Q: What does optB88-vdW//rev-vdW-DF2 give for the reaction Rh(cod)(Cp)* + O* → Rh(cyclo[CH2CH2CHCHCH2CHCHCH])(Cp)* + OH* on Rh(111) precovered with 7.6 O per nm² (1.57 nm² cell, cod: 1,5-cyclooctadiene) (remark: the same calculation in rev-vdW-DF2 missed its lab check on clean surfaces' barriers; the layer rearranges into a higher form than its reference, and a lower one may exist; the layer has a lower arrangement that the search missed; the search may have missed a lower arrangement of the layer)?
A: The transition-state energy relative to the separately adsorbed reactants is 0.90 eV.